- wurtzite AlN, Ge_N defect, net spin 1 μB at charge 0 and 0 μB at charge -1: HSE06 (remark: such barriers missed their lab check, and real ones can be far lower) classical capture barrier from the configuration-coordinate curves (electron capture at charge 0) 1.34 eV, Marcus capture barrier (electron capture at charge 0) 1.33 eV, Marcus capture barrier (hole capture at charge -1) 1.79 eV
- m-ZrO₂, Ca_Zr defect, net spin 1 μB at charge -1 and 0 μB at charge -2: r2SCAN (remark: one charge is never the lowest (negative U); the host also self-traps holes; from an extrapolated curve; such barriers missed their lab check, and real ones can be far lower) classical capture barrier from the configuration-coordinate curves (hole capture at charge -2) 0.07 eV, Marcus capture barrier (hole capture at charge -2) 0.10 eV
- α-quartz SiO2 (P3221), Sn on Si's site next to a vacancy of O, net spin 1 μB at charge -1 and 0 μB at charge -2: HISS (remark: the same atoms are lower as another defect; such barriers missed their lab check, and real ones can be far lower) classical capture barrier from the configuration-coordinate curves (electron capture at charge -1) 0.03 eV, Marcus capture barrier (electron capture at charge -1) 0.03 eV
- 4H-SiC (P6₃mc), Pd_Si defect, on the hexagonal site of Si, net spin 1 μB at charge +1 and 2 μB at charge 0: r2SCAN (remark: from an extrapolated curve; such barriers missed their lab check, and real ones can be far lower) classical capture barrier from the configuration-coordinate curves (hole capture at charge 0) 0.23 eV
- monoclinic HfO₂ (P2₁/c), Na_Hf defect, net spin 1 μB at charge -2 and 0 μB at charge -3: HISS (remark: one charge is never the lowest (negative U); the host also self-traps holes; from an extrapolated curve; such barriers missed their lab check, and real ones can be far lower) classical capture barrier from the configuration-coordinate curves (hole capture at charge -3) 0.04 eV
- diamond-cubic Ge (Fd3̄m), O_Ge defect, net spin 1 μB at charge -1 and 0 μB at charge -2: DD-r²SCAN (remark: it has rearranged away from the named sites; such barriers missed their lab check, and real ones can be far lower) classical capture barrier from the configuration-coordinate curves (electron capture at charge -1) 0.00 eV, Marcus capture barrier (electron capture at charge -1) 0.00 eV, Marcus capture barrier (hole capture at charge -2) 0.40 eV
- monoclinic InGaZnO₄ (P2/m), Nᵢ defect, with its cations ordered, net spin 2 μB at charge +1 and 1 μB at charge 0, in a metastable form at charge +1: DD-r²SCAN (remark: one charge is never the lowest (negative U); from an extrapolated curve; such barriers missed their lab check, and real ones can be far lower) classical capture barrier from the configuration-coordinate curves (electron capture at charge +1) 0.00 eV, classical capture barrier from the configuration-coordinate curves (hole capture at charge 0) 0.29 eV
- β-Si3N4 (P63/m), Re on Si's site, net spin 0 μB at charge -1 and 1 μB at charge -2, in a metastable form at charge -2: HSE06 (remark: one charge is never the lowest (negative U); the carrier changes its orbital on the way; from an extrapolated curve; such barriers missed their lab check, and real ones can be far lower) classical capture barrier from the configuration-coordinate curves (electron capture at charge -1) 0.00 eV
- hexagonal La₂O₃ (P3̄m1), Mn_La defect, net spin 2 μB at charge +4 and 1 μB at charge +3: HISS (remark: the spin is unsure; may be a broken-symmetry spin state; the host also self-traps holes; such barriers missed their lab check, and real ones can be far lower) classical capture barrier from the configuration-coordinate curves (hole capture at charge +3) 0.01 eV, Marcus capture barrier (hole capture at charge +3) 0.01 eV
- zircon-type HfSiO₄, P_Si defect, net spin 1 μB at charge -4 and 0 μB at charge -5: r2SCAN (remark: it has rearranged away from the named sites; one charge is never the lowest (negative U); an unsure charge correction; one vibration describes it poorly; such barriers missed their lab check, and real ones can be far lower) classical capture barrier from the configuration-coordinate curves (electron capture at charge -4) 0.65 eV, Marcus capture barrier (electron capture at charge -4) 0.28 eV, Marcus capture barrier (hole capture at charge -5) 2.29 eV
- β-Ga₂O₃ (C2/m), V_Ga defect, on the Ga site with 4 O neighbours at a mean 1.84 Å, net spin 1 μB at charge 0 and 2 μB at charge -1, in a metastable form at charge 0: DD-r²SCAN (remark: one charge is never the lowest (negative U); may be a broken-symmetry spin state; the host also self-traps holes; from an extrapolated curve; such barriers missed their lab check, and real ones can be far lower) classical capture barrier from the configuration-coordinate curves (hole capture at charge -1) 0.14 eV
- diamond cubic Si (Fd-3m), interstitial Co, net spin 2 μB at charge +1 and 1 μB at charge 0: HSE06 (remark: the spin is unsure; a lower electronic state was found; such barriers missed their lab check, and real ones can be far lower) classical capture barrier from the configuration-coordinate curves (electron capture at charge +1) 0.02 eV